Computed values

Q: What does HSE give for Cu15Sc7Ir8O30 (space group C2/m)?
A: The calculated electronic band gap is 2.77 eV.

In the lab, V2O5 (Pmmn) shows a cohesive energy of 5.68 eV per atom (atomization enthalpy at 298 K, from measured heats, thermochemical cycle). In the lab, V2O5 (orthorhombic, Pmmn) shows a density of 3.35 g/cm³.
Task: estimate the r²SCAN result for zeta-V2O5 (space group C2/m).
Answer: crystallographic density Dx 3.46 g/cm^3, energy above the convex hull of competing phases 35 meV per atom and atomisation energy per atom 5.81 eV atom⁻¹

Q: What does r²SCAN give for Ce2AsO2 (space group P63/mmc) (remark: the magnetic order is undecided)?
A: The largest atomic magnetic moment is 0.56 μ_B, the magnetization is 0.00 T, the unsigned degree of spin polarisation at EF is 0.00 % and the magnetic energy difference ΔE = E_other − EFM (lowest-energy other order) is -3 meV per magnetic atom.

Q: What does r²SCAN give for N4 Sc4 Zr1 (space group I4/m, #87)?
A: The crystallographic density Dx is 4.67 g/cm^3, the energy above the convex hull of competing phases is 52 meV per atom, the atomisation energy per atom is 6.44 eV atom⁻¹ and the Fermi-level density of states is 0.27 per eV per atom.

Q: What does r²SCAN+rVV10 give for a Ba1 Ca1 Lu1 Se1 Sn2(001) slab (space group Pmmn, #59)?
A: The surface energy per unit area is 0.44 J/m2.

Task: estimate the r²SCAN+rVV10 result for Bi1 O7 V1 W1 (space group P2_1, #4).
Answer: volume per atom 12.3 Å3/atom

Q: What does HSE give for Ag1 Al1 Be1 Mg1 Te4 (space group Pc, #7)?
A: The calculated electronic band gap is 2.87 eV.

Q: What does r²SCAN give for Al1 C1 Li1 (space group P6_3mc, #186)?
A: The calculated electronic band gap is 2.10 eV.

Task: estimate the r²SCAN result for La2 O4 Si1 Te1 (space group Pbcm, #57).
Answer: volume per atom 16.9 Å3/atom

Task: estimate the r²SCAN result for CeTi7O16 (space group Cm).
Answer: formation energy -3.33 eV atom⁻¹

Q: What does HSE give for Na2Si3O7 (disodium trisilicate) (space group Cmc2_1, #36)?
A: The calculated electronic band gap is 6.52 eV.

Q: What does the study of adsorption in HSE06 (starting from r²SCAN's structures) give for a Ca2 O8 Zr3(100) slab (space group C2/m, #12)?
A: The H2O adsorption energy (HSE06) is -0.87 eV.

Task: estimate the r²SCAN result for ThCo2C2 (space group I4/mmm).
Answer: volume per atom 11.8 Å3/atom

Q: What does r²SCAN give for Mg1 O2 Zn1 (space group Cm, #8)?
A: The crystallographic density Dx is 4.28 g/cm^3 and the atomisation energy per atom is 4.47 eV atom⁻¹.

Task: estimate the r²SCAN+rVV10 result for Hg9 S11 Sr3 Te1 (space group C2, #5).
Answer: formation energy -0.78 eV atom⁻¹

Q: What does r²SCAN give for Hf1 N4 Zr4 (space group I4/m, #87)?
A: The calculated electronic band gap is 0.00 eV.